DFT results

AM05 run on Ag1 Cl7 Cs2 [#139] finished: calculated band gap = 0.91 eV
DFT (LDA) run on ordered IrAl0.5Ga0.5 [#225] finished: calculated band gap = 0.00 eV